Computed values

According to DFT-LDA, half-Heusler FeTeTi has a volume of 16.0 Å³/atom.

According to PET-MAD-S 1.6 (machine-learned potential), Ca2RuZn3 (space group R-3m) has a ΔH$_{f}$ of -0.29 eV/atom.

According to DFT (PBEsol), CaPtH4 (space group Immm) (remark: without LO-TO splitting) has a top zone-centre optical mode of 2108 1/cm.

At the SevenNet-l3i5 (machine-learned potential) level, AuCs$_{2}$I (space group #225) shows a bulk modulus B of 11 GPa.